Computed values

| Compound | Case | Functional | Remark | ΔG(isolated reactants → H-transfer TS4) at 25 °C [kJ mol⁻¹] | G(product complex) − G(separated reactants) at 25 °C [kJ mol⁻¹] |
|---|---|---|---|---|---|
| aqueous cleavage of the Si-Si bond of SiH(NH2)2-SiH3 (a cluster model of silicon-rich nitride) by HF2⁻ | 3 additional explicit water molecules, 1 M etchant, associative mechanism | LC-ωPBE-D3(BJ)/SMD//B3LYP-D4 | this method missed its lab check | 13.2 | -122.9 |